- PtAg$_{5}$(0001) in P$\bar{6}$2m, hexagonal: r²SCAN (remark: on the PtAg2 side of (0001), nearest to Pt) r2SCAN activation energy for dissociation of adsorbed H$_{2}$S 0.23 eV, r²SCAN transition state energy for dissociative chemisorption of H$_{2}$S -0.323 eV
- Pd$_{5}$TlAs(112) in P4/mmm, tetragonal: r²SCAN (remark: on (112), nearest to Pd) r2SCAN activation energy for dissociation of adsorbed H$_{2}$S 0.14 eV, r²SCAN transition state energy for dissociative chemisorption of H$_{2}$S -0.72 eV, r2SCAN energy of H$_{2}$S fragments coadsorbed on neighboring sites -1.17 eV
- Sr$_{2}$Pd$_{5}$Zn$_{4}$(010) in Fmmm, orthorhombic: r²SCAN (remark: on (010), S next to Sr, H to Pd) r2SCAN activation energy for dissociation of adsorbed H$_{2}$S 0.03 eV, r2SCAN energy of H$_{2}$S fragments coadsorbed on neighboring sites -2.21 eV
- Ca$_{3}$Ni$_{6}$SiB$_{2}$(0001) in R$\bar{3}$m, rhombohedral: r²SCAN (remark: on (0001), S nearest to Ca, H to Si) r2SCAN activation energy for dissociation of adsorbed H$_{2}$S 0.00 eV, r²SCAN transition state energy for dissociative chemisorption of H$_{2}$S -0.596 eV